Computed values

formula  space group  system  theory  remark  result
hydroxylated α-cristobalite SiO2(101) (single silanols, 4.9 OH/nm²)  -  band of the bend of OH bonded to Si (mixed with the Si-O stretch of OH bonded to Si; the lower in wavenumber of 2 such; 3 modes per cell) at the reacting site after the step Hf-O-H* + TiCl4 → Hf-O-TiCl3* + HCl (earlier: HfCl4 binds at O-H and loses Cl as HCl, then H2O replaces the grafted group's Cl with OH, releasing HCl (three times)), cell area 1.6 nm²  PBEsol  not checked against measurements; the product may have lower forms; rough, from few k-points  infrared intensity (per cell, summed over both in-plane directions) 280 km/mol
Si-terminated ZrSi2(021) with one Si atom in the surface plane replaced by H  -  axes c < a < b, H sits at the side of the vacancy, whose formation is included  RPBE on rescaled rev-vdW-DF2 geometries  the same calculation in rev-vdW-DF2 missed its lab check on pure metals  substitution energy (H taken from gaseous ½ H2, Si returned to solid Si) 0.02 eV; segregation energy (from the like site 5.6 Å deep, negative if this site is favored) -1.58 eV
reaction Zr(CH3C(CH2)CH3)CpCl2* → ZrCpCl2* + CH3C(CH2)CH3* on Al-terminated D023-ZrAl3(110)  -  -  rev-vdW-DF2  this method missed its lab check; a bond is so stretched that an adsorbate may be little more than its pieces  activation barrier from the adsorbed reactant 0.28 eV
β-gallium sesquioxide  C2/m  Zn substitutional on Ga next to a Hf substitutional on Ga (ZnGa–HfGa), charge +1, spin 1/2, on the Ga site with 4 O at a mean 1.84 Å and the Ga site with 6 O at a mean 2.00 Å, about C1 symmetry, nucleus: O with 2 Ga at 1.90 to 2.02 Å and 1 Zn at 1.98 Å, with the most spin  PBEsol on HSE06 geometries  -  isotropic ¹⁷O hyperfine coupling a -38.8 MHz; axial ¹⁷O hyperfine coupling b (A∥ = a + 2b) -77.4 MHz; quadrupole coupling eQVzz/h of ¹⁷O -4.55 MHz; net spin on the atom (in its Voronoi cell) 0.501 electrons
non-crystalline InGaZnO4 formed by cooling at 3 kelvin per picosecond  -  O atom (bonded to 1 In, 1 Ga and 2 Zn; 3.68 Å from the defect) at an O vacancy holding one H (charge -1; as H on metal; the missing O was bonded to 1 In, 1 Ga and 2 Zn; nearest metals Zn at 1.3 Å, Ga at 1.9 Å, Zn at 1.9 Å, In at 2.6 Å and Ga at 3.2 Å)  LAK on r2SCAN geometries  such values missed their lab check; a learned potential made the glass; it may ionize in a larger cell; metals trap two of the electrons, and in HSE06 such forms are almost never as stable as charge +1  quadrupole coupling C_Q of ¹⁷O -3.68 MHz
otherwise clean GaAs(111)B-2×2  -  reaction C(CH3)3* → H* + CH2C(CH3)2(g) (β-hydride elimination; the group's β H atom goes to the As atom that bore the alkyl) at two atoms of one trimer (As-C(CH3)3 and bare As), 1.66 nm² surface cell  HSE06-D3(BJ)//r2SCAN+rVV10  not checked against measurements; other bonds change too  activation barrier (from the start of the path) 1.44 eV; reverse barrier (from the adsorbed products) 0.59 eV
dissociation of adsorbed CH3N(CH3)CH2CHN(CH3)CH3 into adsorbed CH3N(CH3)CHCH2 and N(CH3)2 on the Al-terminated NiAl(100) surface  -  -  rev-vdW-DF2  -  C-N distance in the transition state (breaking bond) 2.22 Å; magnitude of the transition state's imaginary frequency (rigid slab) 245 cm-1; net Bader charge on the adsorbate in the transition state -1.14 e; zero-point correction to the forward barrier -0.13 eV
tetragonal niobium monoarsenide  I41md  freestanding 2.95 nm (001) film, 20-atomic-layer slab, asymmetric termination, ordered O adsorption on the Nb-terminated top side at a coverage of 8.3 × 10¹⁴ atoms/cm²  r²SCAN  this method missed its lab check on elements' work functions  work function (mean of the top and bottom faces) 5.25 eV
the aqueous cleavage of the Si-Si bond of SiH(SiH3)F-SiH3 (a cluster model of silicon) by water (helped by H3PO4)  -  3 further explicit waters, etchant at 1 mol/L, associative path  r2SCAN-D4/SMD//B3LYP-D4  this method missed its lab check; the change with temperature is unreliable  log10 of the Eyring rate per bond in s⁻¹ (80 °C, 1 mol/L of etchant) -3.4; log10 of the Eyring rate per bond in s⁻¹ (160 °C, 1 mol/L of etchant) -2.2
amorphous GaZnO_x (Ga/Zn = 5/1)  -  Ga atom (bonded to 4 O; 3.57 Å from the defect) at an O vacancy (charge 0; the missing O was bonded to 3 Ga; nearest metals Ga at 1.5 Å, Ga at 1.6 Å, Ga at 2.2 Å, Ga at 3.1 Å and Zn at 3.5 Å)  r²SCAN  such values missed their lab check; a learned potential made the glass  quadrupole coupling C_Q of ⁷¹Ga -16.3 MHz; field-gradient asymmetry η 0.76
homogeneous gas-phase protolytic reaction between TaH2Br3 and H2 producing TaH3Br2 and HBr  -  -  ωB97X-D3(BJ)  -  Ta-H distance (new bond in the first product) 1.74 Å; Ta-H Mayer bond order (new bond in the first product) 0.97; Hirshfeld charge on the Ta in the first product 0.46 e; H-Br distance (new bond in the second product) 1.42 Å; H-Br Mayer bond order (new bond in the second product) 0.99
Pb on N's site in free-standing monolayer h-BN  -  -  HSE06  such sites, shapes and spins missed their lab check  net spin moment (charge +2) 1 μB; distance from the Pb atom to its nearest neighbour, B (charge +2) 2.61 Å; Bader charge of the Pb atom (charge +2) 0.76 e; net spin moment (charge +1) 0.0 μB; distance from the Pb atom to its nearest neighbour, B (charge +1) 2.36 Å; Bader charge of the Pb atom (charge +1) 0.60 e
4H-carborundum  -  Mg substitutional on Si next to a B substitutional on Si (MgSi–BSi), 4H polytype, charge -1, spin 1, on the quasi-cubic site of Si and the quasi-cubic site of Si, about C1 symmetry, nucleus: Si with 4 C at 1.88 to 1.90 Å, 1.88 Å from the atom with the most spin  PBEsol on HSE06 geometries  the ground state is unsure; the isotropic part lacks core polarization  isotropic ²⁹Si hyperfine coupling a 11.9 MHz; axial ²⁹Si hyperfine coupling b (A∥ = a + 2b) -0.76 MHz
additional Cl atom in a-Al60Ti40  -  mean of the per-cell values  r²SCAN  not checked against measurements; the chain of hops may not join up in DFT; a learned potential made the glass  zero-point correction to the activation energy of permeation (from Cl2 gas) 0.02 eV
amorphous GaZnO_x (Ga/Zn = 1/1)  -  Ga atom (bonded to 4 O; 3.85 Å from the defect) at interstitial H (charge -1; as H on metal; nearest metals Zn at 1.6 Å, Zn at 1.8 Å, Ga at 3.1 Å, Ga at 3.1 Å and Zn at 3.3 Å)  r²SCAN  not checked against measurements; a learned potential made the glass; usually not the lowest form at this charge; without the cell's charged background, about 0.2 eV higher per unit of positive charge; with the core hole its sign may differ  initial-state Ga 1s binding-energy shift (relative to its element's mean in the defect-free film) -0.39 eV; initial-state Ga 1s binding-energy shift (relative to the same atom without the defect) 0.09 eV
reaction AlH(N(CH3)3)* → Al(N(CH3)3)* + H* on Al/Cu-terminated θ-CuAl2(101)  -  -  harmonic transition-state theory on RPBE//rev-vdW-DF2  -  log10 of the forward rate constant in s⁻¹ (200 °C) 10.3; log10 of the forward rate constant in s⁻¹ (300 °C) 10.8; log10 of the forward rate constant in s⁻¹ (400 °C) 11.2; log10 of the backward rate constant in s⁻¹ (300 °C, per site at unit coverages) 8.2